fcc Al(110)/monoclinic Sb2AsS2(20-1) interface by r²SCAN+rVV10 (remark: this method failed a lab check: work of separation) -> W_sep 0.678 J/m^2
Pm-3m SrMnO3(100) on P-1 HfZrO4(001) [baddeleyite (001)] by r²SCAN+rVV10 -> W_sep 2.54 J/m^2, minimum distance across the interface d_min 1.86 Å, interface dipole 1.29 eV
Fm-3m GeTe(100) on Pm-3m BaSnO3(100) by r²SCAN+rVV10 -> W_sep 1.07 J/m^2, minimum distance across the interface d_min 2.13 Å, interface dipole 0.499 eV
a-ZrO2 with a LaSi metal gate by r2SCAN (remark: a learned potential made the glass) -> vacuum WF of the gate electrode with the dielectric removed 2.70 eV, unrelaxed W_ad 3.15 J/m^2
β-Al0.25In0.25Ga1.5O3/β-Al0.25Ga1.75O3 on β-Al0.25In0.25Ga1.5O3(010) by a dielectric-dependent hybrid with spin–orbit coupling -> conduction-band edge of β-Al0.25Ga1.75O3 above that of β-Al0.25In0.25Ga1.5O3 0.208 eV, calculated energy gap of β-Al0.25In0.25Ga1.5O3 4.94 eV, calculated energy gap of β-Al0.25Ga1.75O3 5.12 eV
cubic Mg2Ge(111)/orthorhombic InSbS3(001) heterostructure by r²SCAN+rVV10 with HSE06 band edges -> valence-band edge of Mg2Ge above that of InSbS3 1.94 eV, conduction-band edge of Mg2Ge above that of InSbS3 0.214 eV
tetragonal TiAl3(001) deposited on orthorhombic HfGeTe4(010) by r²SCAN+rVV10 with HSE06 band edges (remark: this method failed a lab check: a barrier's change between two metals on one substrate) -> barrier height Φ_Bn 0.258 eV, barrier height Φ_Bp 0.394 eV
L12 ScRh3(100)/tetragonal YB4(110) interface by r²SCAN+rVV10 -> W_sep 4.80 J/m^2, minimum distance across the interface d_min 1.98 Å, contact potential V_c 0.0620 eV